formula; case; theory; remark; ΔBE(Ga 2p) relative to the Ga mean in the defect-free film [eV]
amorphous InGaZnO4 (cooled at 3 K/ps); "Ga atom (with a share of the trapped electrons; neighbours O at 1.89, 1.91 and 1.95 Å; nearest metal Ga at 2.57 Å; 1.49 Å from the defect) at an O vacancy (charge 0; the missing O was bonded to 1 In and 2 Ga; nearest metals Ga at 1.5 Å, Ga at 1.7 Å, In at 2.4 Å, In at 3.2 Å and Ga at 3.6 Å)"; HSE06 ΔSCF on r²SCAN geometries; "not checked against measurements; a learned potential made the glass"; 0.09